| formula | system | theory | remark | intensity-weighted average harmonic wavenumber [cm^-1] |
|---|---|---|---|---|
| Q³ α-cristobalite SiO₂(101) surface (4.9 SiOH nm⁻²) | band of the bend of CH bonded to two C and Hf (mixed with the C-C stretch of CH bonded to two C and Hf; the 3rd highest in wavenumber of 6 such; 4 modes per cell) at the reacting site before the step O-Hf(C5H5)2Cl* + H2O → O-Hf(C5H5)2(OH)* + HCl (earlier: HfCp2Cl2 binds at O-H and loses Cl as HCl), A_cell = 1.6 nm² | GGA-PBEsol | such values missed their lab check in r2SCAN+rVV10 | 1050 |